compound  system  functional  remark  ΔE_rxn of O vacancy filling (½N2 reference, charge 0 → -1, EF = EC, negative when favored) [eV]  ΔE_rxn of O vacancy filling (½N2 reference, charge +2 → -1, EF = EC, negative when favored) [eV]
single N-for-O substitution in a low-density model of amorphous InGaZnO4 at 5.53 g/cm³  where the removed O had bonds to Zn (1.82 Å), Ga (1.90 Å) and In (2.21 and 2.49 Å)  HSE06 (relaxed in HSE06)  a learned potential made the glass; not checked against measurements, and a related check on crystals missed; one site in one model  -0.36  -0.83